Calculated properties

Task: estimate the GGA-PBEsol result for InAl3PAs3 (Pmm2) (remark: without LO-TO splitting).
Answer: highest zone-center phonon frequency 410 cm-1

Q: What does GGA-PBEsol give for the cesium sodium cadmium oxide CsNaCdO2 (C2/m)?
A: The hole mass (harmonic mean over directions) is 1.252 m_e, the shear modulus (Hill average) is 18.39 GPa, the Young's modulus (Hill average) is 47.93 GPa, the Poisson's ratio (Hill average) is 0.303 and the longitudinal speed of sound in a polycrystal is 3.486 km/s.

Task: estimate the PET-OMAD-S (machine-learned potential) result for the scandium sulfide Sc3S (Cmcm).
Answer: formation energy -1.01 eV/atom

Q: What does PET-OMAD-S (machine-learned potential) give for NaMgTeI (P3m1)?
A: The formation energy is -1.06 eV/atom.

Q: What does AM05 give for the scandium zirconium nitride ScZrN (P-6m2)?
A: The volume is 15.5 Å³/atom.

Task: estimate the optPBE-vdW result for intermetallic AlRhPdZn (Imm2).
Answer: volume 14.1 Å³/atom

Task: estimate the r2SCAN+rVV10 result for the beryllium zinc selenide BeZn3Se4 (R3m).
Answer: formation energy -0.83 eV/atom

Task: estimate the HSE result for RbTaSCl4 (C2) (-2% isotropic strain within the (010) plane).
Answer: calculated smallest direct gap 3.620 eV